Calculated properties

- tetragonal intermetallic Zr<sub>4</sub>NbZn<sub>5</sub> [P4/mmm], V<sub>Zn</sub><sup>0</sup> center (site 1 of 3), 40-atom supercell, elemental reference states: PET-OMAD-S (machine-learned potential) formation enthalpy 1.69 eV
- rhombohedral intermetallic SrPt<sub>3</sub> [R-3m], V<sub>Pt</sub><sup>0</sup> center (site 3 of 3), 36-atom cell, Pt-rich growth conditions: vdW-DF-cx (remark: doubtful: it includes the strain energy of another functional's geometry) formation enthalpy 2.07 eV
- tetragonal In<sub>4</sub>PAs<sub>2</sub>Sb [I-4], As<sub>Sb</sub><sup>0</sup> center, 32-atom supercell, elemental reference states: r²SCAN formation enthalpy -0.37 eV
- HfRh2Ga [P4/mmm], neutral N interstitial, 32-atom cell, from the pure elements: BEEF-vdW (remark: doubtful: it includes the strain energy of another functional's geometry) formation enthalpy 0.84 eV
- trigonal KBiS<sub>2</sub> (potassium bismuth disulfide) [P-3m1], V<sub>K</sub><sup>0</sup> center, 36-atom supercell, elemental reference states: r²SCAN formation enthalpy 3.24 eV
- Hf3Ta2Ge3 [P63/mcm], neutral Ne interstitial, 32-atom cell, from the pure elements: PBEsol formation enthalpy 4.09 eV
- hexagonal zirconium lead antimonide (Zr<sub>5</sub>Pb<sub>3</sub>Sb) [P6<sub>3</sub>/mcm], Zr<sub>Pb</sub><sup>0</sup> center, 36-atom supercell, elemental reference states: PET-MAD-S 1.6 (machine-learned potential) formation enthalpy 1.74 eV
- tetragonal intermetallic TiAgAl<sub>2</sub> [I-4m2], N<sub>i</sub><sup>0</sup> center, 36-atom supercell, elemental reference states: HSE06 (remark: doubtful: it includes the strain energy of another functional's geometry) formation enthalpy -1.62 eV
- tetragonal zinc nickel selenide (ZnNi<sub>2</sub>Se<sub>4</sub>) [I4<sub>1</sub>/amd], V<sub>Zn</sub><sup>0</sup> center, 28-atom supercell, elemental reference states: PET-OMat-S (machine-learned potential) formation enthalpy 0.87 eV
- orthorhombic scandium telluride (Sc<sub>3</sub>Te<sub>4</sub>) [Pbam], V<sub>Sc</sub><sup>0</sup> center (site 2 of 2), 28-atom cell, Sc-rich growth conditions: r²SCAN formation enthalpy 2.11 eV
- Pb6CdSnS8 [P2/m], neutral S vacancy (next to 2 Cd and 4 Pb), 32-atom cell, from the pure elements: r2SCAN+SOC (remark: doubtful: it includes the strain energy of another functional's geometry) formation enthalpy 2.24 eV
- orthorhombic cesium rubidium gold phosphide (CsRbAuP) [Ama2], Cs<sub>i</sub><sup>0</sup> center, 32-atom supercell, elemental reference states: PBEsol (remark: doubtful) formation enthalpy 1.98 eV
- rhombohedral GaAl<sub>6</sub>P<sub>6</sub>As [R3m], F<sub>i</sub><sup>0</sup> center, 42-atom supercell, elemental reference states: MS1 (remark: doubtful: it includes the strain energy of another functional's geometry) formation enthalpy -1.54 eV
- trigonal barium rhodium bismuth oxide (BaRhBiO<sub>6</sub>) [P312], Rh<sub>i</sub><sup>0</sup> center, 27-atom supercell, elemental reference states: PBEsol formation enthalpy -2.75 eV
- trigonal CdHgSSe [P3m1], V<sub>Se</sub><sup>0</sup> center (site 2 of 3), 36-atom supercell, elemental reference states: HSE06 (remark: doubtful: it includes the strain energy of another functional's geometry) formation enthalpy 1.99 eV
- Sr2Pt3NiAl4 [P-4m2], neutral Al-on-Sr antisite, 30-atom cell, from the pure elements: HSE06 (remark: doubtful: it includes the strain energy of another functional's geometry) formation enthalpy 2.09 eV
- tetragonal intermetallic CoPtNi<sub>3</sub>Al<sub>5</sub> [P4mm], Co<sub>Al</sub><sup>0</sup> center (site 5 of 5), 40-atom supercell, elemental reference states: SevenNet-l3i5 (machine-learned potential) formation enthalpy 1.39 eV
- HfTiBi [Pnma], neutral Bi vacancy, 24-atom cell, from the pure elements: r2SCAN+SOC (remark: doubtful: it includes the strain energy of another functional's geometry) formation enthalpy 2.05 eV
- NbMo2Se4Te2, neutral Te vacancy in a sheet, 27-atom cell, from the pure elements: PET-OMAD-S (machine-learned potential) formation enthalpy 2.12 eV
- monoclinic cesium strontium lead selenide (Cs<sub>2</sub>SrPb<sub>2</sub>Se<sub>4</sub>) [C2/m], V<sub>Se</sub><sup>0</sup> center (7-fold site), 27-atom supercell, elemental reference states: MACE-MPA-0 (machine-learned potential) formation enthalpy 2.09 eV
- trigonal ScPbIO<sub>6</sub> [P312], V<sub>O</sub><sup>0</sup> center, 27-atom supercell, elemental reference states: HSE06 (remark: doubtful: it includes the strain energy of another functional's geometry) formation enthalpy 2.03 eV
- orthorhombic intermetallic LaZnAl [Pnma], O<sub>i</sub><sup>0</sup> center, 24-atom supercell, elemental reference states: LDA (remark: doubtful: it includes the strain energy of another functional's geometry) formation enthalpy -4.78 eV
- monoclinic indium gallium aluminum phosphide (InGaAlP<sub>3</sub>) [Pm], In<sub>Al</sub><sup>0</sup> center (site 2 of 2), 24-atom supercell, elemental reference states: r²SCAN formation enthalpy 0.78 eV
- tetragonal intermetallic Ti<sub>2</sub>WCu [P4/mmm], V<sub>Cu</sub><sup>0</sup> center, 32-atom supercell, elemental reference states: HSE06 (remark: doubtful: it includes the strain energy of another functional's geometry) formation enthalpy 1.52 eV